At the r2SCAN+rVV10 level, UOIBr (Pc) shows a net magnetic moment of 0.50 μB/atom.
At the r²SCAN level, KNa4Cu3F12 (Im-3) shows a net magnetic moment of 0.10 μB/atom.
At the r2SCAN+U level, CuF2 (Pnma) shows a net magnetic moment of 0.00 μB/atom.
According to r2SCAN+U, CuFe2V3O12 (P-1) has a net magnetic moment of 0.00 μB/atom.
At the r2SCAN+U level, weberite-type Ag2MgFeF7 shows a net magnetic moment of 0.00 μB/atom.
At the r2SCAN+U level, Cs3Pb2CuF9 (C2/m) shows a net magnetic moment of 0.00 μB/atom.
According to r2SCAN+rVV10, Cu2Br3 (Imm2) has a net magnetic moment of 0.09 μB/atom.
According to r²SCAN, Ti12TaSn3 (Pmmm) has a net magnetic moment of 0.34 μB/atom.
According to r2SCAN+U, CsSrCrO4 (P2_1/m) has a net magnetic moment of 0.14 μB/atom.
According to r²SCAN, Hf2Mn3Ge (P63/mmc) has a net magnetic moment of 0.00 μB/atom.
According to r2SCAN+U, TlCuPuBr5 (C2/c) has a net magnetic moment of 0.62 μB/atom.
At the r²SCAN level, BaSr (P-6m2) shows a net magnetic moment of 0.03 μB/atom.
At the r2SCAN+U level, Rb3NpO4 (P2/c) shows a net magnetic moment of 0.25 μB/atom.
At the r²SCAN level, Y2CoRhZn (Imm2) shows a net magnetic moment of 0.00 μB/atom.
At the r²SCAN level, Hf2TaMn3 (P6_3/mmc) shows a net magnetic moment of 0.00 μB/atom.
At the r²SCAN level, Ca3La2Ag4 (P-3m1) shows a net magnetic moment of 0.11 μB/atom.
According to r²SCAN, Co2Ni8Zn (C2/m) has a net magnetic moment of 0.80 μB/atom.
According to r2SCAN+U, Li4FePtO6 (C2) has a net magnetic moment of 0.33 μB/atom.
At the r2SCAN+rVV10 level, PdUCl6 (C2/m) shows a net magnetic moment of 0.00 μB/atom.
At the r²SCAN level, Mg2CoZn3 (R-3m) shows a net magnetic moment of 0.00 μB/atom.
At the r2SCAN+rVV10 level, C32H30CoN2O10 (P-1) shows a net magnetic moment of 0.04 μB/atom.
According to r²SCAN, MgNbNiIr (F-43m) has a net magnetic moment of 0.00 μB/atom.
At the r2SCAN+rVV10 level, C8H8Cl2CoN4S2 (C2/c) shows a net magnetic moment of 0.12 μB/atom.
At the r²SCAN level, LaMnRuAs2 (I-4m2) shows a net magnetic moment of 0.00 μB/atom.